Computed values

| formula | theory | remark | log10 hole carrier concentration (cm-3) | base-10 logarithm of the equilibrium solubility in cm⁻³ | dopant chemical potential relative to saturation [eV] |
|---|---|---|---|---|---|
| (Ta, O) co-doped MoSe$_{2}$–40% MoS$_{2}$ (10^20.7 cm⁻³ Ta, 10^16.3 cm⁻³ O) annealed at 675 °C after growth at 1100 °C in 10^−4 bar of hydrogen at anion share 0.3 | r2SCAN | hydrogen from H2 or its compound with the anion, whichever gives it the lower chemical potential | 20.70 | 20.95 | -0.180 |